compound	symmetry	case	method	remark	result
bare Mo(110)	-	C atom (bonded to H, 2 C and Ru, and to Mo of the surface; C-C 1.52 to 1.53 Å, C-Ru 2.12 Å, C-surface Mo 2.29 Å; one of 2 alike) of intact adsorbed (benzene)(1,3-cyclohexadiene)ruthenium, coverage 0.89 per nm²	PBEsol ΔSCF on r2SCAN+rVV10 geometries	its lab check passed, but had no case like this; partly dissociated, with a bond stretched by over 18%	core-level C 1s binding energy (from the Fermi level, calibrated to one measured line) 284.42 eV
a (111) superlattice of perovskite SrTiO3 and SrZrO3	-	3 and 1 cation planes in turn, stress-free	DFT (LDA)	not checked against measurements	energy relative to 0.75 perovskite SrTiO3 + 0.25 perovskite SrZrO3 65.2 meV per formula unit
Ca<sub>2</sub>TiO<sub>4</sub> (Ruddlesden-Popper)	-	Pbca (No. 61), (001) film strained biaxially by -2%	DFT (LDA)	not checked against measurements	strain energy relative to the stress-free cell 27.8 meV per formula unit; mean in-plane stress (positive if tensile) -2.4 GPa
unsupported defect-free hexagonal BL SiO<sub>2</sub> carrying a single boron atom	-	-	transition-state theory on HSE06-D3(BJ) on r2SCAN+rVV10 geometries	not checked against measurements; rough, by a factor of ten or more; no tunnelling	log10 of the rate of crossing the barrier through the sheet in s⁻¹ (from where it lands, 25 °C) 8.5; log10 of the rate of crossing the barrier through the sheet in s⁻¹ (from where it lands, 400 °C) 10.6
Pt(MeCp)Me3 adsorbed on bare Rh(111)	-	adsorbed without dissociation, 1.01/nm²	vdW-DF2	the same calculation in r2SCAN+rVV10 missed its lab check; partly dissociated, with a bond stretched by over 18%	adsorption energy (negative if bound) -0.76 eV
gas-phase ion-pair formation e⁻ + SiMe3(OCH2CF3) → SiMe3⁺ + OCH2CF3⁻ + e⁻	-	-	ωB97M-V//ωB97X-D3(BJ)	not checked against measurements	thermochemical threshold energy at 0 K 8.80 eV
atomic F adsorbed on bare TiN(100)	-	coverage 0.86 per nm²	r2SCAN+rVV10	-	deformation energy of the surface 0.65 eV; interaction energy of the deformed adsorbate and surface -6.21 eV; nonlocal dispersion term of the adsorption energy -0.05 eV; zero-point energy change on adsorption 0.05 eV; highest harmonic wavenumber of the adsorbate 609 cm-1
SiF<sub>2</sub>I* on Si-terminated IrSi(011) (setting with b < a < c)	-	-	optB88-vdW//rev-vdW-DF2	the same calculation in rev-vdW-DF2 missed its lab check; some starts fell apart, so it may be short-lived	formation energy (against HF(g), SiH4(g), HI(g) and H2(g)) -4.91 eV
hydroxylated m-HfO<sub>2</sub>(-111) surface (OH coverage: 2.3 nm⁻² terminal, 2.3 nm⁻² bridging)	-	band of the antisymmetric deformation of CH3 bonded to Si (6 modes per cell) at the reacting site after the step O-H* + SiMe3Cl → O-SiMe3* + HCl, A<sub>cell</sub> = 1.3 nm²	rev-vdW-DF2	such values missed their lab check in r2SCAN+rVV10; the product may have lower forms	harmonic wavenumber (intensity-weighted mean) 1416 cm-1
wurtzite AlN alloyed with Ca and Ti at 4.17% and 4.17% of the cation sites, respectively	-	stress-free, Al<sub>44</sub>Ca<sub>2</sub>Ti<sub>2</sub>N<sub>48</sub> SQS supercell, one configuration	DFT (LDA)	not checked against measurements	lattice constant a 3.125 Å; lattice constant c 4.963 Å
Sc<sub>3</sub>RuC<sub>4</sub>	C2/m, no. 12	crystal structure from r²SCAN, cell edges b, c, a in order of increasing length	DFT-r2SCAN	-	mean Fermi velocity 4.17 ×10⁵ m/s
metathesis reaction SiHCl<sub>3</sub> + AlI<sub>3</sub> → SiCl<sub>3</sub>I + AlHI<sub>2</sub> in the gas phase	-	-	ωB97M-V//ωB97X-D3(BJ)	not checked against measurements	activation enthalpy at 298 K (from separated reactants, singlet path) 92.7 kJ/mol